Compound  Symmetry  Functional  Volume-normalized absorption cross section of a small nanosphere in water (400–700 nm) [μm²/μm³]  Volume-normalized absorption cross section of a small nanosphere in water (700–1350 nm) [μm²/μm³]
MgRh4Ga3  R-3m  r²SCAN  15  6.1
V2AlSb3  P-4m2  r²SCAN  7.8  2.8
Zr3Rh2IrAl3  P-62m  r²SCAN  12  5.1
Ba2PtSi  P21/m, No. 11  r²SCAN  18  6.3
TiV3Ru4  Pmmm, No. 47  r²SCAN  6.8  4.1
Ta9NbSeS3  P4mm, No. 99  r2SCAN+rVV10  15  5.0
Ti2PdAs2  P63/mmc, No. 194  r²SCAN  16  5.8
V2Ru5Ir  Cm, No. 8  r²SCAN  5.9  2.6
Ag5Au6Ge  Immm, No. 71  r²SCAN  25  2.2
W2RhPt  Pmm2  r²SCAN  8.2  4.4
Sc2CoCuC  P4/mmm, No. 123  r²SCAN  17  8.1
Y2Pd3AuSi4  P-4m2, No. 115  r²SCAN  20  7.3
TbNiSb2  P4/nmm, No. 129  r²SCAN  18  6.1
SrMg3Pd2  P6/mmm, No. 191  r²SCAN  41  2.6
Hf2Zr3N4  P-3m1  r²SCAN  32  5.0
FrInTe  Cmcm  r2SCAN+rVV10  6.2  8.4
ScNiP  P21/m, No. 11  r²SCAN  12  3.7
Zr6GaSn  Pm-3, No. 200  r²SCAN  17  4.5
Ti2V3Ni  R-3m, No. 166  r²SCAN  13  3.4
Sc4PdGe3  Pmm2, No. 25  r²SCAN  17  6.4
Sc2HfRh3  P4/mmm  r²SCAN  20  7.7
Co2GaGe2  P-3m1  r²SCAN  15  5.1
La5SbTe4  I4/mmm, No. 139  r2SCAN+rVV10  15  22
AgZrSnS4  Imma, No. 74  r²SCAN  11  3.1